When an In atom (bonded to 5 O; 2.08 Å from the defect) at an O vacancy (charge +2; the missing O was bonded to 2 In and 1 Zn; nearest metals Zn at 2.0 Å, In at 2.1 Å, In at 2.3 Å, Zn at 2.7 Å and Zn at 3.1 Å) in amorphous InGaZnO4 is calculated with r2SCAN meta-GGA (remark: not checked against measurements; a learned potential made the glass; without the cell's charged background, about 0.2 eV higher per unit of positive charge; with the core hole its sign may differ), the initial-state In 1s core-level binding energy shift relative to the In average in the defect-free film is 0.65 eV and the initial-state In 1s core-level binding energy shift relative to the same atom in the defect-free structure is 0.35 eV.